Q: What does rSCAN give for CsRbSiH₆ in F4̄3m, cubic (remark: doubtful: it includes the strain energy of another functional's geometry)?
A: The energy of mixing from Cs2SiH6 and Rb2SiH6 in the Fm-3m structure is 5.513 meV/atom.